Calculated properties

r2SCAN+rVV10 predicts that the ligand transfer F* + Hacac → acac* + HF, which hands acac to a top Zr atom (originally bonded to 6 F) on β-ZrF4(100) surface (cell area 1.54 nm²) has a r(O-Zr) at the TS, bond formed of 2.17 Å, a r(H-F) at the TS, bond formed of 1.25 Å, a H-O separation at the saddle point (bond broken in the reaction) of 1.12 Å, a F-Zr separation at the saddle point (bond broken in the reaction) of 2.14 Å and a lower bound on the imaginary frequency of the first-order saddle point of 587 cm⁻¹.